First-principles data

Crystal & System & Method & Remark & Result \\
\hline
the gas-phase reaction TeH(NEt2) → Te + HNEt2 & - & PBE0-D3(BJ) & not checked against measurements; the products need a change of spin & ΔH^‡(298 K), single step 126.4 kJ/mol; ΔS‡ (298 K, 1 bar), one step -5 J/(mol K) \\
gas-phase reaction ZrI4 + H2O → ZrI3(OH) + HI & - & CCSD(T)//PBE0-D3(BJ) & not checked against measurements; the barrier from the reactants' complex may be much higher & one-step barrier height in enthalpy at 298 K with respect to the free reactants 29.4 kJ/mol \\
gas-phase reaction RhCp(CO)2 + NH3 → Rh(NH2)(CO)2 + CpH & - & CCSD(T)//PBE0-D3(BJ) & not checked against measurements; the saddle lies below the separated products; the barrier from the reactants' complex may be much higher & one-step barrier height in enthalpy at 298 K with respect to the free reactants 133.0 kJ/mol \\
gas-phase protolysis Ir(EtCp)(cod) + HI → Ir(cod)I + EtCpH & EtCpH: 1-ethylcyclopentadiene, cod: 1,5-cyclooctadiene & r2SCAN-D4//ωB97X-D3(BJ) & the same calculation in ωB97M-V missed its lab check on activation energies; the saddle lies below the separated products & activation enthalpy at 298 K relative to the separated reactants on the singlet surface 43.0 kJ/mol \\
gas-phase reaction Si2H6 + H2O → SiH3(OH) + SiH4 & - & PBE0-D3(BJ) & not checked against measurements; the barrier from the reactants' complex may be much higher & one-step barrier height in enthalpy at 298 K with respect to the free reactants 153.0 kJ/mol; entropic term ΔS‡ of the one-step barrier at 298 K and 1 bar, measured from separated reactants -127 J/(mol K) \\
gas-phase reaction Al(CH3)3 + SiCl(OSiH3)3 → Al(CH3)2Cl + Si(CH3)(OSiH3)3 & second reactant: a molecular model of a chloride; surface modeled: silica & PBE0-D3(BJ)//ωB97X-D3(BJ) & not checked against measurements & activation enthalpy at 298 K relative to the separated reactants on the singlet surface 58.6 kJ/mol \\
formation of CuH(NH$_{2}$)I from CuI and NH$_{3}$ by gas-phase oxidative addition & - & PBE0-D3(BJ)//ωB97X-D3(BJ) & the same calculation in ωB97M-V missed its lab check on activation energies & activation enthalpy ΔH‡ at 298 K for the triplet pathway from isolated reactants 252.5 kJ/mol \\
the gas-phase reaction NbI5 + H2O → NbI4(OH) + HI & - & ωB97M(2)//PBE0-D3(BJ) & not checked against measurements; the barrier from the reactants' complex may be much higher & one-step barrier height in enthalpy at 298 K with respect to the free reactants 31.8 kJ/mol \\
gas-phase reaction Zn(OiPr)2 + HF → ZnF(OiPr) + iPrOH & - & ωB97M(2)//PBE0-D3(BJ) & not checked against measurements; the saddle lies below the separated products; the reactants first form a complex; the barrier from the reactants' complex may be much higher & one-step barrier height in enthalpy at 298 K with respect to the free reactants -47.0 kJ/mol \\
gas-phase reaction NiHF → Ni + HF & - & r2SCAN-D4//PBE0-D3(BJ) & not checked against measurements & ΔH^‡(298 K), single step 171.3 kJ/mol \\
gas-phase reaction Si(CH3)3(OCH3) + Si(NH2)(OSiH3)3 → Si(CH3)3(NH2) + Si(OCH3)(OSiH3)3 & second reactant: a molecular model of an amino group on oxide; surface modeled: silicon oxynitride & ωB97M-V//ωB97X-D3(BJ) & not checked against measurements & activation enthalpy at 298 K relative to the separated reactants on the singlet surface 74.1 kJ/mol \\
gas-phase reaction Hf(OMe)4 + H2S → Hf(OMe)3(SH) + MeOH & - & CCSD(T)//PBE0-D3(BJ) & not checked against measurements; the saddle lies below the separated products; the barrier from the reactants' complex may be much higher & one-step barrier height in enthalpy at 298 K with respect to the free reactants 15.8 kJ/mol \\
gas-phase reaction Hf(iPr)(NMe2)3 → HfH(NMe2)3 + propene & - & PBE0-D3(BJ) & not checked against measurements & ΔH^‡(298 K), single step 136.2 kJ/mol; ΔS‡ (298 K, 1 bar), one step -15 J/(mol K) \\
gas-phase reaction BiH2(NHtBu) → BiH2(NH2) + Me2C=CH2 & - & ωB97M-V//PBE0-D3(BJ) in PySCF & not checked against measurements & ΔH^‡(298 K), single step 262.3 kJ/mol \\
gas-phase reaction In(tBu)Cl2 → InHCl2 + Me2C=CH2 & - & ωB97M(2)//PBE0-D3(BJ) & not checked against measurements & ΔH^‡(298 K), single step 211.0 kJ/mol \\
the gas-phase reaction SbH2(OMe) → SbH3 + HCHO & - & CCSD(T)//PBE0-D3(BJ) & not checked against measurements & ΔH^‡(298 K), single step 243.3 kJ/mol \\
the gas-phase ligand exchange SiCl4 + SiH3N(CH3)2 → SiCl3N(CH3)2 + SiH3Cl & - & r2SCAN-D4//ωB97X-D3(BJ) & not checked against measurements; part of the path wasn't followed, so the barrier may be higher & activation enthalpy at 298 K relative to the separated reactants on the singlet surface 69.7 kJ/mol \\
the gas-phase protolysis SiH2I2 + HCOOH → SiHI2OCHO + H2 & - & PW6B95-D3(BJ)//ωB97X-D3(BJ) & the same calculation in ωB97M-V missed its lab check on activation energies & activation enthalpy at 298 K relative to the separated reactants on the singlet surface 85.4 kJ/mol \\
gas-phase reaction Ir(iPr-amd)(C2H4)2 + NH3 → Ir(NH2)(C2H4)2 + HiPr-amd & iPr-amd: N,N'-diisopropylacetamidinato & ωB97M(2)//PBE0-D3(BJ) & not checked against measurements; the saddle lies below the separated products; the barrier from the reactants' complex may be much higher & one-step barrier height in enthalpy at 298 K with respect to the free reactants 7.8 kJ/mol \\
bimolecular gas-phase exchange MoOCl$_{4}$ + SiH$_{2}$Cl$_{2}$ → MoH(O)Cl$_{3}$ + SiHCl$_{3}$ & - & ωB97M-V//ωB97X-D3(BJ) & not checked against measurements & activation enthalpy at 298 K relative to the separated reactants on the singlet surface 68.1 kJ/mol \\
the gas-phase reaction (CH3)2NNH2 → CH3NCH2 + NH3 & - & RPBE//PBE0-D3(BJ) & the same calculation in ωB97M-V missed its lab check on main-group barriers & ΔH‡_298 (single step) 268.7 kJ/mol \\
gas-phase reaction RhF3 + H2 → RhHF2 + HF & - & ωB97M-V//PBE0-D3(BJ) & not checked against measurements; unsure, as CCSD(T) disagrees; oxidative addition wasn't searched & one-step barrier height in enthalpy at 298 K with respect to the free reactants 26.5 kJ/mol; Gibbs free energy of activation at 298 K and 1 bar (one step, relative to separated reactants) 62 kJ/mol; Gibbs free energy of activation at 500 K and 1 bar (one step, relative to separated reactants) 87 kJ/mol; Gibbs free energy of activation at 700 K and 1 bar (one step, relative to separated reactants) 112 kJ/mol \\
gas-phase reaction Ru(dmpd)2 + Si(OH)4 → Ru(OSi(OH)3)(dmpd) + Hdmpd & second reactant: a molecular model of a silanol, in a model with no Si-H; surface modeled: silica; Hdmpd: 2,4-dimethyl-1,3-pentadiene, dmpd: 2,4-dimethylpentadienyl & r2SCAN-D4//ωB97X-D3(BJ) & not checked against measurements; the saddle lies below the separated products; part of the path wasn't followed, so the barrier may be higher & activation enthalpy at 298 K relative to the separated reactants on the singlet surface 28.9 kJ/mol \\
gas-phase reaction CH3CH2SH + cyclo[NHSiH2NHSiH2] → CH3CH2SSiH2NHSiH2NH2 & second reactant: a molecular model of a silazane ring of two Si; surface modeled: silicon nitride & ωB97M-V//ωB97X-D3(BJ) & not checked against measurements; a structure keeps a stray imaginary mode & activation enthalpy at 298 K relative to the separated reactants on the singlet surface 93.1 kJ/mol \\